Calculations on the reaction SiH2I2* → SiH2I* + I* on Si-terminated MnP-type RhSi(011) (axes b < a < c) precovered with 4.4 PF3 per nm² (surface cell area 1.58 nm²) with rev-vdW-DF2 (remark: this method missed its lab check on clean surfaces' barriers; it binds differently on the clean surface) yield an E_TS(covered) − E_TS(clean), both relative to the gas phase of 1.11 eV.

Calculations on the reaction SiH3N(CH3)2* → SiH2N(CH3)2* + H* on Si-terminated CoSi2(111) precovered with 9.0 Cl per nm² (1.12 nm² cell) with rev-vdW-DF2 (remark: this method missed its lab check on clean surfaces' barriers; the surface itself rearranges; the layer rearranges into a higher form than its reference, and a lower one may exist; may include a further rebuilding of the surface; the clean surface was searched harder than the layer; it binds differently on the clean surface; the clean surface's value is doubtful) yield an E_TS(covered) − E_TS(clean), both relative to the gas phase of 1.39 eV.

Calculations on the reaction Ni(CH2CHCH2)(Cp)* → Ni(Cp)* + CH2CHCH2* on Ni/Si-terminated NiSi(111) precovered with 3.5 CH3 per nm² (surface cell area 1.16 nm²) with optB88-vdW//rev-vdW-DF2 (remark: the same calculation in rev-vdW-DF2 missed its lab check on clean surfaces' barriers; the layer rearranges into a higher form than its reference, and a lower one may exist; DFT didn't follow the whole path; it binds differently on the clean surface) yield an E_TS(covered) − E_TS(clean), both relative to the gas phase of 0.67 eV.

With rev-vdW-DF2, we obtain for Al(C2H5)3* → Al(C2H5)2* + C2H5* on the (111) face of Al3Sc, Al/Sc-terminated, with 3.4 N(CH3)2 nm⁻² preadsorbed (surface cell area 1.16 nm²) (remark: this method missed its lab check on clean surfaces' barriers; the layer rearranges into a higher form than its reference, and a lower one may exist; it binds differently on the clean surface) an E_TS(covered) − E_TS(clean), both relative to the gas phase of 1.45 eV.

Calculations on the reaction Rh(EtCp)(chd)* + H* → Rh(chd)* + EtCpH* on Rh(211) precovered with 11.2 H per nm² (1.78 nm² cell, EtCpH: 1-ethylcyclopentadiene, chd: 1,3-cyclohexadiene) with r2SCAN+rVV10//rev-vdW-DF2 (remark: the same calculation in rev-vdW-DF2 missed its lab check on clean surfaces' barriers; the clean surface's value is doubtful; an earlier saddle may be higher; the slab's lower magnetic state isn't used; it binds differently on the clean surface; the clean surface's cell may differ in width) yield an E_TS(covered) − E_TS(clean), both relative to the gas phase of -1.42 eV.

Calculations on the reaction Ni(CO)* → Ni* + CO* on Si-terminated NiSi2(111) precovered with 15.6 Ni per nm² (1.15 nm² cell) with r2SCAN+rVV10//rev-vdW-DF2 (remark: the same calculation in rev-vdW-DF2 missed its lab check on clean surfaces' barriers; the clean surface's value is doubtful) yield an E_TS(covered) − E_TS(clean), both relative to the gas phase of -0.09 eV.

With RPBE//rev-vdW-DF2, we obtain for the dissociation of adsorbed CH3OH into CH3O* and H* on Ru(0001) carrying 0.6 p-cymene per nm² (1.59 nm² cell, cymene: p-cymene) (remark: the clean surface's cell may differ in width) an E_TS(covered) − E_TS(clean), both relative to the gas phase of 0.04 eV.

Calculations on the reaction CH3CH2OH* → CH3CH2O* + H* on Mo(110) precovered with 2.3 (Cp) per nm² (1.75 nm² cell) with RPBE//rev-vdW-DF2 (remark: the clean surface's cell may differ in width) yield an E_TS(covered) − E_TS(clean), both relative to the gas phase of 0.51 eV.

With optB88-vdW//rev-vdW-DF2, we obtain for the reaction Ni(CH2CHCH2)(Cp)* → Ni(Cp)* + CH2CHCH2* on Al/Ni-terminated NiAl(110) precovered with 10.7 H per nm² (0.94 nm² cell) (remark: the same calculation in rev-vdW-DF2 missed its lab check on clean surfaces' barriers; DFT didn't follow the whole path; the clean surface's value is doubtful) an E_TS(covered) − E_TS(clean), both relative to the gas phase of -0.49 eV.

Calculations on the reaction Ti(N(CH3)2)2Cl2* → Ti(N(CH3)2)2Cl* + Cl* on Si-terminated C54-TiSi2(111) precovered with 13.9 H per nm² (surface cell area 1.36 nm²) with rev-vdW-DF2 (remark: this method missed its lab check on clean surfaces' barriers; the surface itself rearranges; may include a further rebuilding of the surface; it binds differently on the clean surface) yield an E_TS(covered) − E_TS(clean), both relative to the gas phase of 1.17 eV.

With optB88-vdW//rev-vdW-DF2, we obtain for the elementary step (CH3)2NNH2* → CH3N(CH2)NH2* + H* on NH-covered Ir(111) with 7.8 preadsorbed NH per nm² (surface cell area 1.03 nm²) (remark: the same calculation in rev-vdW-DF2 missed its lab check on clean surfaces' barriers; the layer has a lower arrangement that the search missed; it binds differently on the clean surface) an E_TS(covered) − E_TS(clean), both relative to the gas phase of 1.71 eV.

With rev-vdW-DF2, we obtain for the reaction SiHCl3* → SiHCl2* + Cl* on Si-terminated tetragonal MoSi2(112) precovered with 4.0 PF3 per nm² (surface cell area 1.24 nm²) (remark: this method missed its lab check on clean surfaces' barriers; the layer has a lower arrangement that the search missed; the search may have missed a lower arrangement of the layer; only an estimate, as no saddle converged; it binds differently on the clean surface) an E_TS(covered) − E_TS(clean), both relative to the gas phase of 0.07 eV.